First-principles data

Pb$_{4}$TiSn$_{2}$TeO$_{13}$ (space group No. 4) was studied in r²SCANh, where its volume per atom equals 14 Å³/atom.

Within r²SCAN, Pd2CuZn2Ga (space group Pmc21) is found to have a width of the spectral range with hyperbolic behavior of 0.00 eV, a C*$_{ab}$ of 22, a perceptual lightness L* of 82, an a* (redness/greenness) of 11, a yellowness (b*) of 20 and a lowest plasma energy ħω_p over all polarisations of 6.67 eV.

Within r²SCAN, SnGeO$_{4}$ (space group No. 65) is found to have a heat of formation of -1.8 eV atom⁻¹.

Within r²SCAN, the (101) TaNiIr surface (space group No. 62) (spin-unpolarized) is found to have a surface energy γ of 2.6 J/m2.